| Crystal | Space group | Theory | Result |
|---|---|---|---|
| HfTiPdAg | P4mm | r2SCAN | electrons per atom (filled shells, Ag 4d) 9.7; band centre from the Fermi level (filled shells, Ag 4d) -5.30 eV |
| monoclinic palladium copper antimonide Pd3CuSb | No. 11 | r2SCAN | electrons per atom (filled shells, Sb 5p) 3.3; band centre from the Fermi level (filled shells, Sb 5p) -4.67 eV |
| BaAg6Sn6 | Immm | r2SCAN | electrons per atom (filled shells, Ba 5p) 5.9; band centre from the Fermi level (filled shells, Ba 5p) -13.91 eV; electrons per atom (filled shells, Ag 4d) 9.8; band centre from the Fermi level (filled shells, Ag 4d) -5.21 eV; electrons per atom (filled shells, Sn 5s) 1.7; band centre from the Fermi level (filled shells, Sn 5s) -7.12 eV |
| monoclinic C12H16N2O4S2 | No. 4 | r2SCAN+rVV10 | electrons per atom (filled shells, N 2p) 3.6; band centre from the valence band top (filled shells, N 2p) -6.22 eV; electrons per atom (filled shells, S 3p) 3.5; band centre from the valence band top (filled shells, S 3p) -2.41 eV |
| rhombohedral Y-Zn-In compound YZn9In2 | No. 166 | r2SCAN | electrons per atom (filled shells, In 5p) 2.9; band centre from the Fermi level (filled shells, In 5p) -3.83 eV |
| Cs2Pt(CN)4Br2 | C2/c | r2SCAN | electrons per atom (filled shells, N 2p) 3.6; band centre from the valence band top (filled shells, N 2p) -2.01 eV; electrons per atom (filled shells, Br 4p) 5.3; band centre from the valence band top (filled shells, Br 4p) -0.91 eV |
| tetragonal CsTlGeBr2Cl2 | No. 107 | r2SCAN+rVV10 | electrons per atom (filled shells, Cs 5p) 6.0; band centre from the valence band top (filled shells, Cs 5p) -8.03 eV; electrons per atom (filled shells, Tl 6s) 2.0; band centre from the valence band top (filled shells, Tl 6s) -4.84 eV; electrons per atom (filled shells, Tl 6p) 0.7; electrons per atom (filled shells, Ge 4s) 1.9 |
| monoclinic Zr4SiTe5 | No. 12 | r2SCAN+rVV10 | electrons per atom (filled shells, Te 5p) 4.4; band centre from the Fermi level (filled shells, Te 5p) -2.86 eV |
| tetragonal Zr-Tc-Tl compound Zr2TcTl | No. 123 | r2SCAN | electrons per atom (filled shells, Tl 6p) 2.3; band centre from the Fermi level (filled shells, Tl 6p) -2.68 eV |
| tetragonal La-V-Fe compound LaV4Fe8 | No. 139 | r2SCAN | electrons per atom (filled shells, La 5d) 2.7; band centre from the Fermi level (filled shells, La 5d) -2.50 eV; electrons per atom (filled shells, La 4f) 0.2; band centre from the Fermi level (filled shells, La 4f) -1.75 eV; electrons per atom (filled shells, V 3d) 3.9; band centre from the Fermi level (filled shells, V 3d) -2.13 eV |
| rhombohedral Ba8BiSb3Br4 | No. 166 | r2SCAN+rVV10 | electrons per atom (filled shells, Sb 5s) 1.8; band centre from the valence band top (filled shells, Sb 5s) -7.37 eV; electrons per atom (filled shells, Sb 5p) 5.0; band centre from the valence band top (filled shells, Sb 5p) -0.55 eV; electrons per atom (filled shells, Br 4p) 5.8; band centre from the valence band top (filled shells, Br 4p) -4.40 eV |
| monoclinic Mg2VO3(PO4) | No. 8 | r2SCAN | electrons per atom (filled shells, V 3d) 2.9; band centre from the valence band top (filled shells, V 3d) -3.23 eV; electrons per atom (filled shells, P 3p) 1.0; band centre from the valence band top (filled shells, P 3p) -4.97 eV; electrons per atom (filled shells, O 2p) 5.1; band centre from the valence band top (filled shells, O 2p) -2.35 eV |
| orthorhombic erbium chromium germanide ErCr6Ge6 | No. 38 | r2SCAN | electrons per atom (filled shells, Ge 4p) 2.9; band centre from the Fermi level (filled shells, Ge 4p) -3.53 eV |
| tetragonal Hf-Re-Tl compound Hf3Re2Tl | No. 123 | r2SCAN | electrons per atom (filled shells, Tl 6p) 2.4; band centre from the Fermi level (filled shells, Tl 6p) -3.01 eV |
| cubic Sc6Zn2CO | No. 225 | r2SCAN | electrons per atom (filled shells, O 2p) 5.0; band centre from the Fermi level (filled shells, O 2p) -6.54 eV |
| tetragonal yttrium copper gold germanide YCuAuGe2 | No. 119 | r2SCAN | electrons per atom (filled shells, Ge 4s) 1.4; band centre from the Fermi level (filled shells, Ge 4s) -9.64 eV; electrons per atom (filled shells, Ge 4p) 3.2; band centre from the Fermi level (filled shells, Ge 4p) -3.96 eV |
| rhombohedral La-Pt-Zn-Al compound LaPt4ZnAl2 | No. 166 | r2SCAN | electrons per atom (filled shells, Zn 3d) 10; band centre from the Fermi level (filled shells, Zn 3d) -7.67 eV; electrons per atom (filled shells, Al 3p) 2.3; band centre from the Fermi level (filled shells, Al 3p) -4.05 eV |
| cubic titanium indium oxide Ti6In2O | No. 225 | r2SCAN | electrons per atom (filled shells, Ti 3d) 2.9; band centre from the valence band top (filled shells, Ti 3d) -1.12 eV; electrons per atom (filled shells, In 5s) 1.2; band centre from the valence band top (filled shells, In 5s) -6.45 eV; electrons per atom (filled shells, In 5p) 2.7; band centre from the valence band top (filled shells, In 5p) -2.41 eV |
| orthorhombic C8H8O4W | No. 41 | r2SCAN+rVV10 | electrons per atom (filled shells, O 2p) 4.4; band centre from the valence band top (filled shells, O 2p) -6.23 eV |
| PbMnO3 | C2/c | r2SCAN+U | electrons per atom (filled shells, O 2p) 4.9; band centre from the valence band top (filled shells, O 2p) -2.93 eV |
| orthorhombic La4SiN2 | No. 63 | r2SCAN | electrons per atom (filled shells, La 5d) 1.8; band centre from the Fermi level (filled shells, La 5d) -2.03 eV; electrons per atom (filled shells, La 4f) 0.2; band centre from the Fermi level (filled shells, La 4f) -2.01 eV; electrons per atom (filled shells, Si 3p) 2.9; band centre from the Fermi level (filled shells, Si 3p) -1.50 eV |
| monoclinic Y6Ge2BiSe3 | No. 12 | r2SCAN+rVV10 | electrons per atom (filled shells, Y 4d) 2.0; electrons per atom (filled shells, Ge 4s) 1.4; band centre from the Fermi level (filled shells, Ge 4s) -8.24 eV; electrons per atom (filled shells, Ge 4p) 3.3; band centre from the Fermi level (filled shells, Ge 4p) -1.80 eV; electrons per atom (filled shells, Bi 6s) 1.5 |
| trigonal praseodymium manganese arsenide Pr4Mn2As5 | No. 164 | r2SCAN | electrons per atom (filled shells, Pr 5d) 2.1; electrons per atom (filled shells, Mn 3d) 5.5; band centre from the Fermi level (filled shells, Mn 3d) -3.87 eV; electrons per atom (filled shells, As 4s) 1.6; band centre from the Fermi level (filled shells, As 4s) -10.92 eV; electrons per atom (filled shells, As 4p) 4.0 |
| orthorhombic Rh2SbAs | No. 26 | r2SCAN | electrons per atom (filled shells, Rh 4d) 8.4; band centre from the Fermi level (filled shells, Rh 4d) -3.14 eV; electrons per atom (filled shells, Sb 5s) 1.6; band centre from the Fermi level (filled shells, Sb 5s) -10.48 eV; electrons per atom (filled shells, Sb 5p) 3.1; band centre from the Fermi level (filled shells, Sb 5p) -4.51 eV |
| trigonal KAgSO4 | No. 159 | r2SCAN | electrons per atom (filled shells, K 3p) 6.0; band centre from the valence band top (filled shells, K 3p) -12.03 eV; electrons per atom (filled shells, Ag 4d) 9.9; band centre from the valence band top (filled shells, Ag 4d) -1.23 eV; electrons per atom (filled shells, S 3p) 1.2; band centre from the valence band top (filled shells, S 3p) -6.77 eV |
| monoclinic cesium rubidium rhenium oxide Cs4RbReO6 | No. 12 | r2SCAN | electrons per atom (filled shells, Cs 5p) 5.9; band centre from the valence band top (filled shells, Cs 5p) -7.82 eV; electrons per atom (filled shells, Rb 4p) 6.0; band centre from the valence band top (filled shells, Rb 4p) -10.72 eV; electrons per atom (filled shells, Re 5d) 3.9; band centre from the valence band top (filled shells, Re 5d) -4.10 eV |
| triclinic C7H5BrN2S | No. 2 | r2SCAN+rVV10 | electrons per atom (filled shells, S 3p) 3.6; band centre from the valence band top (filled shells, S 3p) -3.44 eV; electrons per atom (filled shells, Br 4p) 5.0; band centre from the valence band top (filled shells, Br 4p) -2.54 eV |
| zircon-type DyAsO4 | - | r2SCAN | electrons per atom (filled shells, O 2p) 4.9; band centre from the valence band top (filled shells, O 2p) -1.97 eV |
| monoclinic sodium actinium plutonium selenide Na2AcPuSe4 | No. 10 | r2SCAN+rVV10 | electrons per atom (filled shells, Se 4p) 4.7; band centre from the valence band top (filled shells, Se 4p) -2.25 eV |
| Sc3HfZr2N6 | C2/m | r2SCAN | electrons per atom (filled shells, Sc 3d) 1.5; band centre from the Fermi level (filled shells, Sc 3d) -4.05 eV; electrons per atom (filled shells, Hf 5d) 2.2; band centre from the Fermi level (filled shells, Hf 5d) -4.78 eV; electrons per atom (filled shells, Zr 4d) 2.3; band centre from the Fermi level (filled shells, Zr 4d) -4.43 eV |
| tetragonal lanthanum scandium ruthenium silicide LaScRuSi2 | No. 119 | r2SCAN | electrons per atom (filled shells, Ru 4d) 7.5; band centre from the Fermi level (filled shells, Ru 4d) -1.91 eV; electrons per atom (filled shells, Si 3p) 3.0; band centre from the Fermi level (filled shells, Si 3p) -2.65 eV |
| monoclinic KAuZrTe2Se | No. 11 | r2SCAN+rVV10 | electrons per atom (filled shells, K 3p) 6.0; band centre from the valence band top (filled shells, K 3p) -14.77 eV; electrons per atom (filled shells, Au 5d) 9.7; band centre from the valence band top (filled shells, Au 5d) -4.91 eV; electrons per atom (filled shells, Zr 4d) 2.8; band centre from the valence band top (filled shells, Zr 4d) -3.42 eV |